Computed values

B20 MnSi (P213, no. 198), neutral V_Mn, in the manganese-rich limit / DFT (r2SCAN) / E_f (unrelaxed): 2.19 eV / change in net magnetisation: -3.1 μ_B
hexagonal Cu6ZrHf2 (P6/mmm, no. 191), neutral V_Zr, in the zirconium-rich limit / DFT (r2SCAN) / E_f (unrelaxed): 3.18 eV / change in net magnetisation: 0.0 μ_B
monoclinic NbSrF7 (P21/m, no. 11), neutral V_Sr, in the strontium-rich limit / DFT (r2SCAN) / E_f (unrelaxed): 16.13 eV / change in net magnetisation: 0.0 μ_B
CaSn2O5 (P-1), neutral O vacancy, site 2i at 0.3 0.37 0.65, O-rich / DFT (r2SCAN) / E_f (unrelaxed): 4.30 eV / change in net magnetisation: 0.0 μ_B
Ta3Zn2N (P4132), neutral Zn vacancy, Zn-rich / DFT (r2SCAN) / E_f (unrelaxed): 3.08 eV / change in net magnetisation: 0.0 μ_B
monoclinic ordered AgGaSe0.5S1.5 (C2, no. 5), neutral V_S, Wyckoff position 4c at (0.25, 0.23, 0.29), S-rich limit / DFT (r2SCAN) / E_f (unrelaxed): 3.65 eV / change in net magnetisation: 0.0 μ_B
orthorhombic Mn3N (Amm2, no. 38), neutral V_N, in the nitrogen-rich limit / DFT (r2SCAN) / E_f (unrelaxed): 1.53 eV / change in net magnetisation: 0.0 μ_B
YPdGe (Imm2), neutral Ge vacancy, site 4d at 0 0.09 0.7, Ge-rich / DFT (r2SCAN) / E_f (unrelaxed): 2.69 eV / change in net magnetisation: 0.0 μ_B
orthorhombic Bi2GeO5 (Cmc21, no. 36), neutral V_Ge, in the germanium-rich limit / DFT (r2SCAN) / E_f (unrelaxed): 11.69 eV / change in net magnetisation: 2 μ_B
Mg3MnTe4 (P-4m2), neutral Mg vacancy, site 2f at 0.5 0.5 0.25, Mg-rich / r²SCAN+rVV10 / E_f (unrelaxed): 4.44 eV / change in net magnetisation: 2 μ_B
orthorhombic SbO5As (P212121, no. 19), neutral V_O, 4a site (0.18, 0.61, 0.25), O-rich conditions / DFT (r2SCAN) / E_f (unrelaxed): 3.19 eV / change in net magnetisation: 0.0 μ_B
orthorhombic RuB2 (Pmmn, no. 59), neutral V_B, in the boron-rich limit / DFT (r2SCAN) / E_f (unrelaxed): 1.28 eV / change in net magnetisation: 0.0 μ_B
hexagonal RuScSi (P-62m, no. 189), neutral V_Sc, in the scandium-rich limit / DFT (r2SCAN) / E_f (unrelaxed): 4.74 eV / change in net magnetisation: 0.0 μ_B
Tl2Te2O5 (P21/c), neutral O vacancy, site 4e at 0.23 0.13 0.74, O-rich / r²SCAN+rVV10 / E_f (unrelaxed): 3.06 eV / change in net magnetisation: 0.0 μ_B
cubic PbMgPrLa (F-43m, no. 216), neutral V_La, in the lanthanum-rich limit / DFT (r2SCAN) / E_f (unrelaxed): 1.56 eV
hexagonal Pb3CuHf5 (P63/mcm, no. 193), neutral V_Hf, 4d position, fractional coordinates 1/3, 2/3, 0, hafnium-rich environment / DFT (r2SCAN) / E_f (unrelaxed): 1.37 eV
monoclinic GeSb4S7 (P21/m, no. 11), neutral V_Sb, lattice site 2e, (x, y, z) = (0.56, 0.25, 0.61), at the Sb-rich chemical potential / r²SCAN+rVV10 (remark: ends as S on Sb's site beside a vacancy of S) / E_f (unrelaxed): 3.60 eV / change in net magnetisation: 1 μ_B
AgVP2S6 (P2/c), neutral V vacancy, V-rich / r²SCAN+rVV10 / E_f (unrelaxed): 5.33 eV / change in net magnetisation: 1 μ_B
orthorhombic Ti4BaO9 (Pmmn, no. 59), neutral V_Ti, lattice site 4e, (x, y, z) = (0.25, 0.54, 0.69), at the Ti-rich chemical potential / DFT (r2SCAN) / E_f (unrelaxed): 16.88 eV / change in net magnetisation: 2 μ_B
L-Ta3LiO8, neutral V_Ta, lattice site 4e, (x, y, z) = (0.25, 0.74, 0.42), at the Ta-rich chemical potential / DFT (r2SCAN) / E_f (unrelaxed): 19.80 eV / change in net magnetisation: 1 μ_B
MnP-type PtGe (Pnma, no. 62), neutral V_Ge, in the germanium-rich limit / DFT (r2SCAN) / E_f (unrelaxed): 1.35 eV / change in net magnetisation: 0.0 μ_B
monoclinic Cu2UO10P2 (C2/m, no. 12), neutral V_O, Wyckoff 4i, x = 0.09, y = 0, z = 0.84, oxygen-rich growth / DFT (r2SCAN) / E_f (unrelaxed): 3.61 eV
orthorhombic Mo2BC (Cmcm, no. 63), neutral V_C, in the carbon-rich limit / DFT (r2SCAN) / E_f (unrelaxed): 0.15 eV / change in net magnetisation: 0.0 μ_B
orthorhombic Sr4Ba3O7 (Immm, no. 71), neutral V_Ba, Wyckoff 4i, x = 0, y = 0, z = 0.15, barium-rich growth / DFT (r2SCAN) / E_f (unrelaxed): 8.58 eV